First-principles data

| Crystal | Space group | Theory | Calculated electronic band gap of an unsupported layer [eV] |
|---|---|---|---|
| triclinic W26S53 | P1, #1 | r²SCAN+D4 | 1.89 |